Calculated properties

At the MACE-MPA-0 (machine-learned potential) level, tetragonal BaSr$_{2}$CaMg$_{4}$Co$_{4}$Ge$_{8}$ (I4/mmm, tetragonal) (remark: without LO-TO splitting) shows a highest optical phonon frequency at Γ of 366 1/cm.